First-principles data

Within MACE-MPA-0 (machine-learned potential), Hf3As2S3 (P-62m) is found to have a lowest zone-center optical phonon frequency (negative if imaginary) of 74.40 cm^-1.

Within PET-OMAD-S (machine-learned potential), ordered W₀.₅Mo₀.₅O₂ (Cmmm, no. 65) is found to have a lowest zone-center optical phonon frequency (negative if imaginary) of 129.2 cm^-1.